Computed values

crystal & system & theory & remark & ground-state Bader charge of N [e] & Q_Bader of N (final state, incl. core-hole charge) [e] \\
\hline
β-Si3N4 (0001) with surface densities of 6.0 nm⁻² for NH2 and 6.0 nm⁻² for NH & surface N atom (bonded to H and Si, and to Hf of the adsorbate; accepting an H bond from N; 0.1 Å above the adsorbate-free surface's top heavy atom) beside the adsorbed product of the step N-H* + Hf(OtBu)4 → N-Hf(OtBu)3* + tBuOH, coverage 0.67 per nm² & r2SCAN on r2SCAN+rVV10 geometries & the product may have lower forms & -1.80 & -1.47 \\